DFT results

Formula; Symmetry; System; Method; Remark; Result
monoclinic Cd3ZnTeSSe2; Cm, monoclinic; -; MACE-MPA-0+D3(BJ) (machine-learned potential); -; bulk modulus B0 50 GPa
trigonal AuCuSn2; P3m1, trigonal; v_Sn^0 (site 2 of 6), 36-atom cell; GGA-PBEsol; -; density of states within about 0.4 eV of the Fermi energy 0.360 states/eV per atom
triclinic BaSr3Sn4O8; P1, triclinic; -; HSE06@PBE; -; computed VBM–CBM gap 2.47 eV
TiPdSi2; Pmc21; (010) surface, 4.8 Å film; AM05; -; conduction band minimum below the vacuum level 4.37 eV
cubic GaN; -; As_N, 1 in 27; GGA-PBE; doubtful: it includes the strain energy of another functional's geometry; substitution energy 3.11 eV
Cd2ZnS2Se; P3m1; (11-20) surface, 8.3 Å film; GGA-PBEsol; -; valence band maximum below the vacuum level 5.90 eV
orthorhombic In2GaP2As(100) surface; Imm2, orthorhombic; 8.2 Å film; GGA-PBEsol; -; surface formation energy 0.64 J/m^2
CoFe; -; (100)-oriented slab, about 8 Å thick, with Mn for the outermost Fe; DFT-LDA; -; "density of states within about 0.2 eV of the Fermi energy 0.975 states/eV per atom; maximum local spin moment 4.023 Bohr magnetons"